Simulation summary

[r2SCAN] K2MgFeH6 (Fm-3m), spin-restricted: ΔE_f = -0.15 eV per atom
[r2SCAN] SbTe2 (C2/m): ΔE_f = -0.07 eV per atom
[PBE0] RbAuF4 (P4_2/m): ΔE_f = -1.81 eV per atom
[r2SCAN+U] Fe7V3O16 (Cm): ΔE_f = -1.90 eV per atom